DFT results

formula, symmetry, case, theory, result
GaBAs2, P-4m2, -, PET-OMAD-S (machine-learned potential), c44 69.62 GPa; Voigt-Reuss-Hill Poisson ratio ν_VRH 0.243; Vickers hardness (empirical model) 8.642 GPa; longitudinal wave speed cL in a polycrystal 5.606 km/s; aggregate shear-wave velocity VS 3.264 km/s; elastic Debye temperature θD 412.9 K
WC-type niobium(III) nitride, -, -, AM05, c33 810.5 GPa; c44 231.9 GPa
La3CrSnO8, Cmcm, -, PBE+U, largest single-site spin moment (m_max) 1.060 μ_B
Ba3Sn2Te7, I4/mmm, -, r2SCAN, theoretical band gap 0.00 eV
ordered Si2.5Ge0.5N4, Pm, "(001) biaxial strain, ε = +0.75%", PBE, effective mass of electrons 0.46 m_0
CaTiO2Te, P3m1, -, PBE, lowest optical phonon frequency at Γ (imaginary shown as negative) 103.4 1/cm
monoclinic cobalt monogermanide, -, "(001) biaxial strain, ε = -2.4%", PBEsol, "near-Fermi-level density of states (DOS, window half-width ≈ 0.2 eV) 0.533 states/eV per atom; mean biaxial stress (tension positive) -8.297 GPa"
Ca2SnGeF8, P4mm, -, MS2, effective mass of electrons 0.71 m_0